First-principles data

- amorphous indium-gallium oxide (3:1 In:Ga), O atom (bonded to 2 In and 1 Ga; to 3 In and 1 Ga without the defect; 3.95 Å from the defect) at interstitial H (charge -1; as a hydroxyl; nearest metals In at 2.5 Å, In at 2.6 Å, In at 2.8 Å, In at 3.0 Å and In at 3.3 Å): LAK on r2SCAN geometries (remark: such values missed their lab check; a learned potential made the glass; it may ionize in a larger cell; metals trap two of the electrons, and in HSE06 such forms are almost never as stable as charge +1) ¹⁷O C_Q 4.01 MHz
- In-Ga-Zn oxide (amorphous, 2:1:3 metal atomic ratio), O atom (bonded to 2 In and 1 Zn at 2.06 to 2.17 Å), quenched sample no. 7, free of defects: r2SCAN with semicore states (remark: such values missed their lab check; a learned potential made the glass) ¹⁷O C_Q -2.15 MHz
- In-Ga-Zn oxide (amorphous, 3:2:1 metal atomic ratio), O atom (bonded to 1 In and 2 Ga; 3.00 Å from the defect) at an O vacancy holding one H (charge +1; as H on metal; the missing O was bonded to 1 In, 1 Ga and 1 Zn; nearest metals Ga at 1.8 Å, In at 2.1 Å, Zn at 2.3 Å, Ga at 3.1 Å and In at 3.7 Å): HSE06 on r2SCAN geometries (remark: such values missed their lab check; a learned potential made the glass) ¹⁷O C_Q 5.77 MHz
- amorphous InGaZnO₄ quenched at 3 K/ps, O atom (bonded to 1 In, 1 Ga and 1 Zn; 2.98 Å from the defect) at an O vacancy (charge 0; the missing O was bonded to 2 In and 1 Ga; nearest metals In at 1.4 Å, In at 2.3 Å, Ga at 2.4 Å, In at 3.1 Å and Zn at 3.2 Å): r2SCAN (remark: such values missed their lab check; a learned potential made the glass) ¹⁷O C_Q -4.23 MHz, quadrupolar asymmetry parameter ηQ 0.80
- amorphous Ga-Zn oxide (Ga:Zn = 5:1), O atom (bonded to 2 Ga and 1 Zn at 1.82 to 2.05 Å), defect-free, quenched sample 4: LAK on r2SCAN geometries (remark: such values missed their lab check; a learned potential made the glass) ¹⁷O C_Q 5.20 MHz
- amorphous Ga2O3, O atom (bonded to 3 Ga at 1.80 to 1.94 Å), defect-free, quenched sample 7: LAK on r2SCAN geometries (remark: such values missed their lab check; a learned potential made the glass; the sign means little, as η is near 1) ¹⁷O C_Q -4.84 MHz
- amorphous indium-gallium oxide (1:5 In:Ga), O atom (bonded to 1 In and 2 Ga; 3.36 Å from the defect) at an O vacancy with two H 4.2 and 7.2 Å away (charge +2; as one H on metal and a hydroxyl; the missing O was bonded to 3 Ga; the metals nearest to the vacant site are Ga at 1.9 Å, Ga at 2.2 Å, Ga at 2.3 Å, Ga at 3.0 Å and Ga at 3.0 Å): HSE06 on r2SCAN geometries (remark: such values missed their lab check; a learned potential made the glass) ¹⁷O C_Q 5.27 MHz
- amorphous indium-gallium oxide (1:2 In:Ga), O atom (bonded to 3 Ga; 3.15 Å from the defect) at an O vacancy (charge 0; the missing O was bonded to 2 In and 1 Ga; nearest metals In at 1.8 Å, Ga at 1.8 Å, In at 2.5 Å, Ga at 3.6 Å and Ga at 3.6 Å): LAK on r2SCAN geometries (remark: such values missed their lab check; a learned potential made the glass) ¹⁷O C_Q 4.65 MHz